r2SCAN run on MgHg2Zn3Se6 in Pmm2, #25 finished: average volume per atom = 25.4 Å^3/atom
MACE-MPA-0 (machine-learned potential) run on CsNaZn2P2 in P4mm, #99 finished: G_Hill = 10.51 GPa, VRH-averaged elastic modulus E = 28.15 GPa, elastic stiffness constant C11 = 73.55 GPa, elastic stiffness constant C12 = 19.81 GPa, elastic stiffness constant C13 = 18.68 GPa, elastic stiffness constant C33 = 28.56 GPa
HSE06 run on ordered CdTe0.375Se0.625 in Cm, #8 finished: calculated min. direct gap = 1.216 eV
HSE06 run on Tl2MnSnTe4 in I-42m, #121, (001)-plane biaxial strain: +2% finished: total magnetic moment per atom = 0.00 Bohr magnetons per atom
PBEsol run on Rb2InBiBr6 in Fm-3m, #225 finished: enthalpy of formation = -1.26 eV atom⁻¹
PBEsol run on RbK7O4 in Imm2 finished: average volume per atom = 25.9 Å^3/atom
r2SCAN+rVV10 run on 2H-TaS2 in P63/mmc, +2.4% uniaxial strain along [1-100] finished: density of states N(E) averaged over approximately EF ± 0.2 eV = 0.774 states/eV per atom, strain-induced change in total energy = 6.509 meV per atom, σ (uniaxial, tension positive) = 4.352 GPa
WC run on Fe2CoNi in I4/mmm finished: total magnetic moment per atom = 1.69 Bohr magnetons per atom
PBEsol run on BaAs2O6 in C2/c finished: average volume per atom = 14.1 Å^3/atom
PBEsol run on CdZn5SSe5 in P3m1, #156 finished: bulk elastic modulus = 64 GPa
HSE06 run on Pb5SnSe6 in P-3m1 finished: lattice constant a = 4.342 Å, c lattice constant = 21.29 Å, D_calc = 7.780 g/cm3, mean NN distance = 3.065 Å, minimum first-shell coordination distance d_min of Sn = 3.024 Å, largest Sn–ligand distance in the first coordination shell = 3.024 Å
HISS run on Y3IrAl3SnGe in P-6, #174, +0.75% [11-20] uniaxial strain finished: calculated E_gap = 0.00 eV